Relaxed structures from a DFT study of these cases:
- a regular Si-Si bond with added F near the interface of SiO2 on Si0.75Ge0.25(001) strained to Si
- a regular Si-Si bond near the interface of SiO2 on Si0.75Ge0.25(001) strained to Si

They can include metastable forms and reference structures, such as a clean host or a free molecule. Learned potentials proposed many of the starting structures, and made any amorphous part.

A periodic cell (FGe20H6O69Si113, charge -1), relaxed in r2SCAN:
209
Lattice="10.8886 0 0 0 10.8886 0 0.5327 0.1803 30.2467" pbc="T T T"
O 2.811 8.195 0.121
O 8.328 2.703 0.217
Si 4.402 4.112 0.641
Si 1.656 7.104 0.585
Si 3.926 9.317 0.618
Si 1.288 1.284 0.726
Si 7.254 1.563 0.749
Si 7.461 7.382 0.748
Si 9.15 9.106 0.749
Si 9.442 3.766 0.825
Si 2.802 5.412 1.837
Si 8.325 5.516 1.942
Si 5.575 8.201 1.916
Si 2.825 0.03 1.978
Si 5.686 2.759 2.046
Si 0.11 8.208 1.958
Si 8.297 10.86 2.085
Si 10.924 2.598 2.188
Si 4.203 6.772 3.237
Si 4.218 1.398 3.329
Si 1.496 4.067 3.32
Si 9.709 6.798 3.341
Si 7.002 4.149 3.378
Si 1.451 9.569 3.361
Si 6.845 9.554 3.372
Si 9.625 1.251 3.541
Si 2.883 8.181 4.631
Si 8.286 8.174 4.635
Si 2.859 2.741 4.715
Ge 5.508 5.42 4.718
Si 8.323 2.765 4.759
Ge 0.144 5.425 4.762
Ge 5.526 10.91 4.791
Ge 10.933 10.728 4.91
Ge 1.486 1.36 6.124
Si 4.178 4.063 6.148
Ge 1.583 6.832 6.117
Ge 6.918 6.814 6.091
Si 4.155 9.504 6.137
Ge 6.931 1.454 6.166
Si 9.668 4.059 6.177
Si 9.492 9.355 6.329
F 8.426 8.321 7.399
Si 0.15 2.735 7.549
Si 2.889 5.444 7.541
Si 8.311 5.433 7.511
Si 0.222 8.151 7.545
Si 5.546 8.2 7.516
Si 2.856 10.895 7.523
Si 8.295 0.103 7.563
Si 5.546 2.775 7.551
Si 4.194 1.391 8.874
Si 9.656 1.421 8.934
Si 1.526 4.077 8.896
Si 6.965 4.092 8.898
Si 4.214 6.846 8.908
Si 9.691 6.796 8.884
Si 1.528 9.529 8.903
Si 6.924 9.573 8.895
Si 8.311 8.175 10.228
Si 2.892 2.748 10.271
Si 8.309 2.77 10.316
Ge 11.008 5.395 10.282
Ge 5.59 5.454 10.289
Si 2.874 8.209 10.298
Ge 5.518 10.912 10.28
Ge 11.001 10.865 10.289
Ge 1.539 1.376 11.681
Ge 6.892 1.422 11.706
Si 4.232 4.08 11.693
Si 9.668 4.072 11.732
Ge 1.521 6.792 11.676
Ge 6.993 6.847 11.705
Si 9.605 9.481 11.656
Si 4.174 9.58 11.709
Si 10.948 8.11 13.013
Si 5.569 8.244 13.011
Si 8.232 10.835 12.993
Si 11.047 2.717 13.064
Si 2.922 5.439 13.074
Si 8.343 5.444 13.112
Si 2.858 10.913 13.15
Si 5.545 2.793 13.167
Si 9.613 1.291 14.267
Si 1.422 9.436 14.329
Si 1.566 4.062 14.416
Si 4.275 6.894 14.382
Si 6.891 9.536 14.439
Si 6.984 4.141 14.513
Si 9.657 6.812 14.51
Si 4.19 1.431 14.568
Si 10.9 10.753 15.602
Si 8.38 2.658 15.715
Si 2.811 8.165 15.711
Ge 11.1 5.418 15.825
Si 8.282 8.229 15.817
Ge 5.774 5.745 15.852
Ge 5.587 10.927 15.912
Si 3.033 2.981 15.957
O 1.08 0.89 16.313
Si 10.084 3.626 16.992
Si 4.212 4.612 17.094
Si 1.821 6.582 17.132
Si 3.964 9.621 17.102
Si 9.422 9.765 17.113
Si 7.305 1.168 17.163
Si 0.816 2.013 17.449
O 2.324 2.629 17.461
Ge 6.943 7.186 17.506
O 3.033 5.614 17.67
O 8.373 10.913 17.675
H 3.039 10.541 17.822
O 5.018 3.989 18.369
H 9.662 3.989 18.358
O 9.995 8.979 18.443
O 6.805 2.016 18.47
O 1.11 7.224 18.452
Si 5.346 8.571 18.614
O 11.209 1.215 18.773
Si 6.323 3.416 19.119
O 7.552 4.483 19.166
O 9.596 6.425 19.206
Si 10.636 7.681 19.18
Si 8.011 6.04 19.384
O 5.943 9.86 19.469
O 4.758 7.543 19.768
Si 10.92 1.247 20.356
O 5.849 3.124 20.623
O 9.329 1.188 20.719
O 11.046 8.142 20.678
O 0.664 2.617 20.901
O 4.645 0.802 21.022
O 7.747 6.344 20.975
Si 5.639 10.421 20.961
O 0.699 10.79 20.983
O 3.255 2.984 21.24
Si 4.564 7.682 21.373
Si 4.713 2.358 21.47
O 1.588 4.982 21.627
Si 10.931 9.449 21.622
O 7.034 10.911 21.588
O 3.038 7.284 21.729
Si 8.593 0.267 21.844
Si 1.779 3.363 21.792
O 4.932 9.21 21.789
O 9.349 9.724 21.87
O 5.517 6.681 22.202
Si 7.016 6.122 22.409
Si 2.327 6.086 22.551
O 6.993 4.561 22.868
O 5.202 2.543 23.006
O 0.781 9.178 23.024
O 8.745 0.984 23.277
O 1.52 2.842 23.296
O 3.469 5.257 23.345
O 7.7 6.978 23.603
O 1.332 6.7 23.659
Si 6.205 3.514 23.834
H 1.975 3.249 24.041
Si 0.659 8.068 24.19
O 10.013 7.752 24.489
Si 8.089 1.214 24.728
O 7.205 2.571 24.68
O 5.344 4.385 24.893
Si 3.916 5.128 24.884
Si 8.576 7.226 24.941
O 7.184 10.804 25.13
O 2.749 4.202 25.534
O 1.359 8.611 25.52
O 4.027 6.584 25.559
O 8.717 5.819 25.745
O 9.317 1.436 25.754
O 7.952 8.375 25.905
O 5.433 8.832 25.93
Si 6.874 9.565 26.143
H 2.819 10.604 26.065
O 0.75 2.699 26.378
Si 4.537 7.673 26.649
Si 2.14 9.45 26.663
Si 2.026 3.576 26.841
Si 10.152 2.242 26.874
O 9.347 3.615 27.205
Si 8.96 5.194 27.223
O 3.25 8.421 27.286
O 3.104 2.628 27.574
O 5.266 4.172 27.642
O 6.91 10.198 27.636
O 1.618 4.806 27.792
O 5.4 6.848 27.752
O 1.086 9.979 27.768
O 10.17 6.036 27.922
O 5.365 1.464 27.951
O 7.588 5.361 28.049
O 10.349 1.204 28.104
Si 4.559 2.833 28.248
Si 6.007 5.456 28.331
Si 6.141 0.249 28.713
Si 0.572 5.541 28.784
Si 11.025 10.783 28.806
O 9.919 9.761 29.409
O 1.371 6.75 29.493
O 5.083 10.215 29.518
H 7.718 7.337 29.554
O 7.218 0.947 29.681
O 4.421 3.125 29.832
O 10.922 4.449 29.833
O 5.753 5.374 29.931
H 2.344 2.423 29.995
O 0.978 0.359 30.094

A periodic cell (FGe20H6O69Si113, charge +1), relaxed in r2SCAN:
209
Lattice="10.8886 0 0 0 10.8886 0 0.5327 0.1803 30.2467" pbc="T T T"
O 2.842 8.181 0.144
O 8.352 2.693 0.237
Si 4.423 4.098 0.607
Si 1.683 7.085 0.573
Si 3.961 9.306 0.609
Si 1.303 1.258 0.68
Si 7.27 1.55 0.736
Si 7.483 7.35 0.721
Si 9.167 9.073 0.705
Si 9.471 3.76 0.817
Si 2.842 5.398 1.819
Si 2.848 0.026 1.95
Si 8.346 5.504 1.943
Si 0.119 8.187 1.939
Si 5.62 8.185 1.903
Si 5.701 2.755 2.028
Si 8.312 10.815 2.05
Si 0.079 2.586 2.153
Si 4.254 6.756 3.213
Si 4.239 1.388 3.304
Si 1.536 4.048 3.284
Si 9.725 6.789 3.347
Si 1.493 9.536 3.318
Si 7.023 4.132 3.371
Si 6.877 9.533 3.382
Si 9.642 1.226 3.466
Si 2.936 8.164 4.591
Si 2.902 2.745 4.69
Si 8.329 2.692 4.711
Ge 0.172 5.386 4.714
Ge 5.565 5.436 4.724
Si 8.324 8.171 4.683
Ge 0.141 10.793 4.825
Ge 5.533 10.893 4.767
Ge 1.631 6.796 6.034
Ge 1.544 1.371 6.124
Si 9.707 3.967 6.08
Si 4.224 4.064 6.133
Ge 6.98 6.835 6.132
Si 4.184 9.482 6.123
Ge 6.957 1.387 6.159
Si 9.622 9.447 6.182
Si 8.326 5.304 7.397
Si 0.242 8.136 7.418
Si 0.15 2.696 7.534
Si 5.573 2.75 7.535
Si 2.905 5.432 7.519
Si 5.563 8.181 7.534
Si 2.861 10.858 7.516
Si 8.312 10.873 7.554
Si 9.967 6.476 8.552
Si 4.155 1.419 8.854
Si 9.645 1.375 8.912
Si 1.544 4.047 8.866
Si 6.971 4.08 8.895
Si 4.207 6.832 8.906
Si 1.491 9.503 8.883
Si 6.803 9.656 8.906
F 8.855 7.546 9.387
Ge 5.444 0.111 10.312
Si 8.301 2.745 10.295
Si 2.88 2.752 10.285
Ge 11.059 5.356 10.298
Ge 5.58 5.451 10.282
Si 2.86 8.208 10.278
Ge 10.997 10.866 10.285
Si 7.964 8.5 10.55
Ge 1.513 1.39 11.692
Ge 6.873 1.459 11.728
Si 4.214 4.098 11.706
Si 9.627 4.079 11.712
Ge 1.507 6.827 11.68
Si 4.131 9.593 11.709
Si 9.605 9.579 11.747
Ge 6.877 6.837 11.804
Si 10.915 8.113 13.036
Si 11.015 2.744 13.064
Si 2.893 5.46 13.083
Si 8.327 5.457 13.129
Si 5.481 8.274 13.077
Si 8.188 10.898 13.063
Si 5.521 2.818 13.19
Si 2.828 10.929 13.161
Si 9.581 1.352 14.31
Si 1.39 9.454 14.341
Si 1.539 4.077 14.421
Si 4.209 6.911 14.432
Si 6.957 4.168 14.539
Si 9.632 6.82 14.537
Si 6.855 9.554 14.473
Si 4.169 1.441 14.58
Si 10.871 10.783 15.611
Si 8.352 2.701 15.765
Ge 11.081 5.425 15.843
Si 2.761 8.194 15.751
Si 8.256 8.243 15.835
Ge 5.747 5.775 15.87
Ge 5.553 10.944 15.943
Si 3.01 2.996 15.961
O 1.065 0.919 16.297
Si 10.072 3.644 17.033
Si 4.192 4.621 17.107
Si 3.931 9.641 17.136
Si 9.406 9.782 17.13
Si 7.276 1.184 17.192
Si 1.793 6.595 17.16
Si 0.802 2.017 17.465
O 2.307 2.644 17.459
Ge 6.922 7.204 17.525
O 3.012 5.626 17.669
O 8.348 10.925 17.674
H 3.005 10.572 17.839
O 5.001 3.988 18.363
H 9.678 4.027 18.399
O 9.987 8.989 18.44
O 6.778 2.02 18.496
O 1.085 7.223 18.476
Si 5.326 8.589 18.64
O 11.193 1.197 18.765
Si 6.3 3.428 19.14
O 7.532 4.492 19.145
O 9.569 6.443 19.201
Si 10.614 7.694 19.204
Si 7.993 6.042 19.4
O 5.929 9.882 19.468
O 4.759 7.547 19.778
Si 10.915 1.25 20.359
O 5.826 3.158 20.64
O 9.325 1.194 20.717
O 11.022 8.159 20.693
O 0.664 2.633 20.862
O 4.647 0.821 21.021
O 7.727 6.34 20.98
Si 5.635 10.437 20.972
O 0.7 10.799 20.986
O 3.243 2.99 21.256
Si 4.559 7.691 21.39
Si 4.701 2.372 21.491
O 1.579 4.996 21.612
Si 10.933 9.467 21.645
O 7.037 10.915 21.586
O 3.031 7.293 21.727
Si 1.76 3.376 21.783
O 4.927 9.223 21.789
Si 8.591 0.284 21.856
O 9.355 9.746 21.901
O 5.513 6.694 22.218
Si 7.007 6.122 22.426
Si 2.322 6.09 22.546
O 6.988 4.561 22.878
O 5.201 2.543 23.022
O 0.802 9.187 23.032
O 8.732 1.021 23.278
O 1.467 2.855 23.28
O 3.466 5.257 23.332
O 7.707 6.978 23.607
O 1.334 6.7 23.66
Si 6.202 3.517 23.85
H 1.93 3.244 24.029
Si 0.67 8.071 24.193
O 10.02 7.766 24.483
Si 8.084 1.223 24.736
O 7.195 2.577 24.71
O 5.339 4.396 24.9
Si 3.909 5.133 24.871
Si 8.591 7.226 24.938
O 7.191 10.8 25.127
O 2.744 4.201 25.521
O 1.367 8.603 25.531
O 4.015 6.586 25.557
O 8.745 5.817 25.74
O 9.311 1.431 25.768
O 7.963 8.365 25.912
O 5.444 8.826 25.925
H 2.837 10.602 26.048
Si 6.887 9.556 26.132
O 0.759 2.682 26.373
Si 4.544 7.67 26.639
Si 2.162 9.45 26.652
Si 2.034 3.565 26.823
Si 10.16 2.237 26.871
O 9.371 3.616 27.221
Si 8.978 5.192 27.215
O 3.269 8.428 27.293
O 3.116 2.619 27.559
O 5.287 4.157 27.638
O 6.929 10.184 27.633
O 5.405 6.839 27.745
O 1.63 4.787 27.791
O 1.121 9.988 27.772
O 5.375 1.45 27.948
O 10.182 6.037 27.933
O 7.606 5.362 28.044
O 10.362 1.204 28.114
Si 4.57 2.821 28.227
Si 6.024 5.45 28.307
Si 6.161 0.24 28.694
Si 0.591 5.535 28.768
Si 11.033 10.772 28.787
O 9.929 9.732 29.379
O 1.401 6.736 29.491
H 7.727 7.293 29.536
O 5.115 10.207 29.525
O 7.231 0.945 29.675
O 4.426 3.109 29.821
O 10.949 4.458 29.845
H 2.354 2.369 29.924
O 5.774 5.365 29.918
O 0.95 0.321 30.12

A periodic cell (FGe20H6O69Si113, charge +1), relaxed in r2SCAN:
209
Lattice="10.8886 0 0 0 10.8886 0 0.5327 0.1803 30.2467" pbc="T T T"
O 2.844 8.177 0.139
O 8.357 2.69 0.232
Si 4.423 4.1 0.61
Si 1.684 7.082 0.569
Si 3.967 9.301 0.6
Si 1.302 1.262 0.686
Si 7.276 1.546 0.732
Si 7.481 7.354 0.73
Si 9.168 9.081 0.716
Si 9.474 3.759 0.811
Si 2.836 5.397 1.825
Si 2.86 0.025 1.935
Si 8.351 5.502 1.939
Si 0.123 8.184 1.937
Si 5.612 8.182 1.911
Si 5.708 2.749 2.02
Si 8.318 10.827 2.063
Si 0.078 2.594 2.158
Si 4.239 6.753 3.226
Si 4.238 1.391 3.296
Si 1.529 4.055 3.301
Si 9.732 6.783 3.345
Si 1.516 9.53 3.3
Si 7.034 4.117 3.361
Si 6.88 9.53 3.376
Si 9.644 1.248 3.485
Si 2.908 8.148 4.62
Si 2.903 2.745 4.693
Si 8.344 2.725 4.748
Ge 0.166 5.392 4.739
Ge 5.564 5.408 4.697
Si 8.328 8.166 4.672
Ge 0.178 10.799 4.788
Ge 5.532 10.893 4.751
Ge 1.54 1.375 6.127
Ge 6.95 1.385 6.142
Si 4.222 4.066 6.135
Ge 1.577 6.811 6.099
Ge 6.986 6.788 6.09
Si 9.678 9.444 6.127
Si 4.184 9.486 6.105
Si 9.691 4.026 6.15
Si 0.145 2.701 7.548
Si 5.596 2.759 7.527
Si 2.9 5.433 7.53
Si 8.335 5.392 7.492
Si 0.16 8.125 7.501
Si 5.554 8.126 7.461
Si 2.848 10.833 7.505
Si 8.379 10.877 7.461
Si 7.212 9.25 8.648
Si 4.146 1.423 8.793
Si 9.765 6.682 8.836
Si 9.646 1.356 8.918
Si 1.545 4.043 8.882
Si 6.964 4.09 8.896
Si 4.22 6.825 8.914
Si 1.477 9.505 8.881
F 6.474 10.075 9.929
Si 8.443 8.012 10.191
Si 2.88 2.741 10.304
Si 8.295 2.751 10.289
Ge 11.061 5.347 10.293
Ge 5.578 5.434 10.294
Si 2.845 8.206 10.271
Ge 11.002 10.855 10.295
Ge 5.115 0.435 10.657
Si 9.578 9.477 11.623
Ge 1.503 1.377 11.706
Si 4.213 4.096 11.72
Si 9.641 4.069 11.722
Ge 1.506 6.809 11.687
Ge 6.973 6.846 11.681
Ge 6.882 1.563 11.831
Si 4.029 9.572 11.804
Si 10.91 8.122 13.013
Si 5.561 8.27 12.999
Si 8.181 10.822 12.977
Si 11.014 2.73 13.076
Si 2.896 5.456 13.089
Si 8.311 5.452 13.112
Si 2.759 10.931 13.241
Si 5.508 2.884 13.271
Si 9.568 1.29 14.255
Si 1.539 4.075 14.43
Si 4.266 6.911 14.378
Si 1.35 9.428 14.38
Si 9.629 6.818 14.511
Si 6.861 9.55 14.455
Si 4.156 1.448 14.605
Si 6.968 4.201 14.581
Si 10.845 10.772 15.63
Si 8.356 2.664 15.722
Si 2.794 8.171 15.713
Ge 11.069 5.429 15.834
Si 8.265 8.246 15.822
Ge 5.752 5.8 15.895
Ge 5.553 10.936 15.929
Si 3.008 3.003 15.981
O 1.037 0.936 16.278
Si 10.059 3.634 17.002
Si 4.186 4.638 17.119
Si 1.792 6.599 17.138
Si 3.932 9.627 17.115
Si 9.385 9.787 17.146
Si 7.266 1.186 17.178
Si 0.789 2.022 17.461
O 2.298 2.636 17.47
Ge 6.936 7.224 17.533
O 2.994 5.627 17.679
O 8.319 10.922 17.686
H 2.991 10.557 17.799
O 4.995 4.018 18.382
H 9.611 4.005 18.355
O 1.081 7.27 18.433
O 6.766 2.045 18.465
O 9.95 8.992 18.46
Si 5.328 8.599 18.637
O 11.181 1.194 18.757
Si 6.298 3.441 19.138
O 7.529 4.505 19.154
O 9.587 6.432 19.196
Si 10.614 7.699 19.196
Si 8.006 6.05 19.401
O 5.911 9.898 19.467
O 4.76 7.553 19.772
Si 10.915 1.249 20.353
O 5.836 3.143 20.637
O 9.326 1.194 20.716
O 11.035 8.155 20.684
O 0.67 2.631 20.853
O 4.64 0.818 21.043
O 7.747 6.353 20.983
Si 5.631 10.438 20.979
O 0.702 10.798 20.979
O 3.249 2.998 21.249
Si 4.563 7.687 21.385
Si 4.703 2.373 21.493
O 1.579 4.995 21.614
Si 10.937 9.464 21.636
O 7.038 10.914 21.583
O 3.036 7.288 21.723
Si 1.764 3.374 21.777
O 4.934 9.216 21.793
Si 8.594 0.28 21.852
O 9.357 9.741 21.89
O 5.519 6.684 22.204
Si 7.016 6.124 22.421
Si 2.326 6.088 22.546
O 7 4.562 22.87
O 5.201 2.555 23.023
O 0.801 9.185 23.027
O 8.739 1.013 23.274
O 1.474 2.847 23.273
O 3.471 5.254 23.331
O 7.704 6.981 23.608
O 1.342 6.702 23.661
Si 6.212 3.523 23.846
H 1.941 3.233 24.021
Si 0.672 8.072 24.19
O 10.023 7.76 24.479
Si 8.087 1.222 24.73
O 7.203 2.579 24.702
O 5.354 4.408 24.897
Si 3.916 5.132 24.87
Si 8.593 7.226 24.936
O 7.189 10.802 25.12
O 2.759 4.191 25.52
O 1.365 8.61 25.528
O 4.014 6.586 25.556
O 8.741 5.818 25.741
O 9.314 1.43 25.764
O 7.968 8.37 25.908
O 5.447 8.825 25.923
Si 6.889 9.558 26.125
H 2.832 10.608 26.056
O 0.762 2.682 26.37
Si 4.545 7.67 26.637
Si 2.159 9.451 26.654
Si 2.038 3.562 26.82
Si 10.162 2.237 26.867
O 9.371 3.615 27.216
Si 8.977 5.192 27.214
O 3.269 8.429 27.289
O 3.115 2.618 27.565
O 5.286 4.156 27.64
O 6.936 10.189 27.624
O 5.405 6.839 27.743
O 1.632 4.79 27.781
O 1.118 9.981 27.779
O 10.181 6.036 27.932
O 5.377 1.451 27.955
O 7.605 5.359 28.047
O 10.363 1.204 28.11
Si 4.569 2.821 28.232
Si 6.022 5.45 28.308
Si 6.168 0.237 28.691
Si 0.593 5.533 28.762
Si 11.032 10.774 28.79
O 9.926 9.739 29.388
O 1.402 6.733 29.487
H 7.729 7.3 29.543
O 5.125 10.193 29.514
O 7.24 0.933 29.675
O 4.425 3.111 29.825
O 10.954 4.452 29.837
H 2.351 2.38 29.934
O 5.769 5.369 29.919
O 0.95 0.329 30.12

A periodic cell (FGe20H6O69Si113, net moment 1 μB), relaxed in r2SCAN:
209
Lattice="10.8886 0 0 0 10.8886 0 0.5327 0.1803 30.2467" pbc="T T T"
O 2.813 8.197 0.14
O 8.328 2.705 0.236
Si 4.402 4.114 0.62
Si 1.656 7.101 0.58
Si 3.936 9.319 0.609
Si 1.281 1.276 0.688
Si 7.248 1.564 0.747
Si 7.453 7.377 0.731
Si 9.14 9.101 0.719
Si 9.444 3.777 0.816
Si 2.814 5.413 1.835
Si 8.32 5.526 1.943
Si 0.089 8.203 1.949
Si 5.584 8.202 1.919
Si 2.827 0.042 1.952
Si 5.679 2.77 2.042
Si 8.291 10.843 2.077
Si 0.053 2.608 2.158
Si 4.212 6.776 3.233
Si 4.212 1.401 3.308
Si 1.501 4.067 3.303
Si 1.467 9.555 3.314
Si 6.999 4.159 3.371
Si 9.699 6.8 3.355
Si 6.848 9.549 3.388
Si 9.614 1.276 3.489
Si 2.871 8.168 4.624
Si 2.871 2.754 4.708
Si 8.307 2.758 4.75
Ge 0.148 5.412 4.749
Ge 5.537 5.453 4.737
Si 8.296 8.184 4.694
Ge 5.51 0.029 4.777
Ge 0.117 10.813 4.823
Ge 1.509 1.384 6.141
Si 9.665 4.045 6.146
Si 4.191 4.079 6.143
Ge 1.55 6.837 6.106
Ge 6.946 6.842 6.142
Si 4.142 9.502 6.106
Ge 6.934 1.423 6.152
Si 9.605 9.471 6.166
Si 5.545 2.758 7.544
Si 2.869 5.442 7.536
Si 8.297 5.389 7.509
Si 11.009 8.122 7.523
Si 5.501 8.187 7.515
Si 2.844 10.864 7.536
Si 8.26 10.887 7.539
Si 11.006 2.722 7.562
Si 4.173 1.393 8.862
Si 9.634 1.37 8.919
Si 1.525 4.057 8.886
Si 6.936 4.08 8.902
Si 9.668 6.697 8.861
Si 4.201 6.815 8.911
Si 1.481 9.51 8.891
Si 6.82 9.55 8.873
F 9.483 9.366 8.992
Si 8.435 8.302 10.092
Si 8.3 2.75 10.304
Si 2.904 2.761 10.288
Ge 11.014 5.365 10.29
Ge 5.615 5.481 10.322
Si 2.855 8.199 10.288
Ge 5.484 10.921 10.288
Ge 11.023 10.885 10.353
Ge 7.077 6.926 11.627
Ge 1.563 1.399 11.7
Ge 6.891 1.409 11.705
Si 4.247 4.095 11.693
Si 9.651 4.059 11.729
Ge 1.507 6.791 11.677
Si 9.616 9.49 11.733
Si 4.161 9.562 11.707
Si 5.587 8.225 12.993
Si 8.219 10.835 13.035
Si 11.048 2.724 13.08
Si 2.919 5.44 13.081
Si 8.323 5.46 13.094
Si 10.948 8.097 13.057
Si 5.547 2.79 13.174
Si 2.865 10.913 13.164
Si 9.607 1.303 14.281
Si 1.434 9.433 14.342
Si 1.561 4.069 14.428
Si 4.28 6.901 14.375
Si 6.991 4.146 14.51
Si 9.648 6.79 14.524
Si 6.87 9.529 14.453
Si 4.196 1.428 14.576
Si 10.901 10.754 15.606
Si 8.383 2.67 15.735
Si 2.823 8.166 15.725
Ge 11.099 5.416 15.85
Ge 5.774 5.747 15.85
Si 8.278 8.226 15.823
Ge 5.584 10.927 15.932
Si 3.033 2.981 15.964
O 1.08 0.899 16.303
Si 10.089 3.625 17.018
Si 4.216 4.611 17.098
Si 1.825 6.585 17.145
Si 3.963 9.624 17.12
Si 9.425 9.762 17.119
Si 7.307 1.169 17.175
Si 0.821 2.006 17.458
O 2.328 2.624 17.464
Ge 6.943 7.183 17.511
O 3.037 5.612 17.673
O 8.377 10.912 17.674
H 3.026 10.537 17.834
O 5.029 3.986 18.362
H 9.678 3.987 18.387
O 10.001 8.976 18.443
O 6.809 2.012 18.482
O 1.117 7.228 18.463
Si 5.351 8.572 18.625
O 11.216 1.194 18.77
Si 6.328 3.416 19.127
O 7.559 4.481 19.163
O 9.599 6.425 19.204
Si 10.64 7.681 19.19
Si 8.016 6.036 19.388
O 5.954 9.86 19.474
O 4.761 7.542 19.77
Si 10.925 1.24 20.356
O 5.848 3.133 20.628
O 9.334 1.182 20.715
O 11.044 8.143 20.687
O 0.668 2.618 20.883
O 4.655 0.806 21.019
O 7.745 6.345 20.974
Si 5.645 10.422 20.967
O 0.707 10.788 20.991
O 3.256 2.982 21.239
Si 4.562 7.684 21.376
Si 4.715 2.36 21.473
O 1.589 4.983 21.615
Si 10.938 9.45 21.633
O 7.04 10.907 21.596
O 3.035 7.287 21.725
Si 8.599 0.269 21.848
Si 1.777 3.363 21.782
O 4.932 9.213 21.789
O 9.357 9.728 21.887
O 5.516 6.681 22.202
Si 7.014 6.123 22.409
Si 2.326 6.084 22.542
O 6.994 4.564 22.87
O 5.203 2.544 23.01
O 0.792 9.176 23.033
O 8.748 1 23.275
O 1.507 2.845 23.285
O 3.471 5.256 23.334
O 7.698 6.984 23.6
O 1.334 6.692 23.656
Si 6.205 3.517 23.835
H 1.965 3.251 24.029
Si 0.664 8.06 24.19
O 10.016 7.746 24.487
Si 8.089 1.222 24.725
O 7.204 2.577 24.688
O 5.344 4.39 24.894
Si 3.917 5.135 24.872
Si 8.577 7.227 24.934
O 7.187 10.808 25.127
O 2.748 4.213 25.529
O 1.357 8.592 25.53
O 4.028 6.59 25.552
O 8.711 5.819 25.741
O 9.314 1.438 25.758
O 7.958 8.376 25.904
O 5.438 8.838 25.93
Si 6.882 9.567 26.134
H 2.813 10.6 26.052
O 0.752 2.702 26.372
Si 4.541 7.676 26.64
Si 2.143 9.443 26.656
Si 2.029 3.58 26.828
Si 10.154 2.247 26.867
O 9.355 3.621 27.213
Si 8.963 5.198 27.215
O 3.259 8.425 27.289
O 3.107 2.63 27.562
O 5.278 4.168 27.641
O 6.921 10.2 27.633
O 5.404 6.848 27.746
O 1.623 4.801 27.795
O 1.096 9.977 27.771
O 10.174 6.046 27.912
O 5.364 1.462 27.954
O 10.357 1.211 28.105
O 7.598 5.364 28.057
Si 4.559 2.833 28.236
Si 6.014 5.458 28.318
Si 6.147 0.247 28.701
Si 0.574 5.547 28.767
Si 11.02 10.779 28.789
O 9.906 9.755 29.387
O 1.376 6.749 29.492
H 7.7 7.328 29.542
O 5.096 10.207 29.515
O 7.214 0.949 29.685
O 4.409 3.127 29.825
O 10.913 4.467 29.828
H 2.33 2.394 29.935
O 5.754 5.378 29.924
O 0.949 0.336 30.107
